DFT results

DFT-PBEsol run on SnNb2O6 in C2/c, +4.5% biaxial strain in the (001) plane, other dimensions held finished: total energy per atom referenced to zero strain = 37.72 meV per atom, mean biaxial stress (tension positive) = 9.699 GPa
RPA@r2SCAN run on NiPtIrSi₃ in Pmm2 (remark: doubtful: it includes the strain energy of another functional's geometry) finished: heat of formation = -0.3 eV/atom
HSE12s+SOC run on V₂HfN in P4/nmm finished: mean atomic volume = 13 A^3/atom
DFT-r2SCAN run on ZrAl₂PbO₆ in R32 finished: conduction-band effective mass = 1.32 m_e
MACE-MPA-0 (machine-learned potential) run on Zn₂Cd₃SSe₄ in R3m finished: mean atomic volume = 27 A^3/atom
DD-r2SCANH run on Al2SnTe in I-42d finished: calculated smallest valence-to-conduction band gap at the same k-point = 1.771 eV
SevenNet-0 (machine-learned potential) run on Al₃Co₂W in P4/mmm (remark: doubtful: it relaxed to a cell whose proportions differ from the given one's by over 8%) finished: mean atomic volume = 13 A^3/atom
PET-OMAD-S (machine-learned potential) run on In8As7Sb in P-4m2 finished: mean atomic volume = 29 A^3/atom
DFT-r2SCAN run on HgN₄H₈Cl₂ in C2/m finished: calculated smallest valence-to-conduction band gap at the same k-point = 3.425 eV
PBEsol+DMFT run on VCrIr6 in P4/mmm finished: calculated electronic band gap = 0.0 eV
mBEEF run on PbSi₆C₃ in R3m finished: calculated electronic band gap = 0.0 eV
DFT-r2SCAN run on Al₂YLaO₆ in P4/mmm finished: calculated smallest valence-to-conduction band gap at the same k-point = 4.080 eV
DFT-PBEsol run on GaInMn₂ in P4/mmm finished: average DOS within approximately ±0.2 eV of the Fermi level = 0.511 states/eV per atom, average Fermi velocity = 4.739 10⁵ m/s, spin polarization near EF = -32.63 %, maximum local spin moment = 2.656 Bohr magnetons, E_MCA (positive: easy axis, negative: easy plane) = 0.238 meV per atom, E_MCA/V (easy axis positive) = 2.611 MJ/m³
PBEsol+D3 run on Cu₂BeSiTeSe₃ in P1, P1 ordering, 50% unlike pairs (remark: doubtful: it includes the strain energy of another functional's geometry) finished: relative energy vs. the P1 ordering with 67% heteroatomic pairs = 110.0 meV per atom
LDA+SOC run on RhZnTe in F4̄3m, +2.4% isotropic strain within the (110) plane finished: average Fermi velocity = 5.692 10⁵ m/s
mBJ run on β-SnSe, uniaxial [001] strain of +1% finished: harmonic mean of the directional hole effective masses = 0.124 m_e; vs expt.: unstrained SnSe (orthorhombic, Pnma): hole mass 0.15 m_e (density-of-states)